| crystal | space group | case | theory | result |
|---|---|---|---|---|
| Ta3Tc | P4/nmm | spin-orbit: if heavy | the Boltzmann equation for a metal (r2SCAN, scaled by Ziman's formula, with PBEsol's spin-orbit correction) | electron-phonon resistivity at 77 K in the Ziman approximation 1.55 micro-ohm cm |
| PtHfO4 | Cmmm | temperature: 300 | Boltzmann equation in PET-MAD, on a structure that the potential relaxed and DFT didn't | orientationally averaged κ_ph at room temperature from the BTE with MLIP force constants 40.66 W/mK; largest principal value of the lattice thermal conductivity tensor at room temperature (machine learning interatomic potential, phonon BTE) 62.10 W/mK; LTC in the most thermally resistive direction at room temperature from the phonon Boltzmann equation with MLIP force constants 25.68 W/mK; ratio of κ_L along the most conductive direction to that along the least conductive at room temperature (Boltzmann transport, ML interatomic potential) 2.42; κ_L,avg (300 K, isotopically pure, BTE, MLIP) 41.03 W/mK; average fractional linewidth Γ/ω at room temperature from the phonon BTE with an ML potential 0.80 % |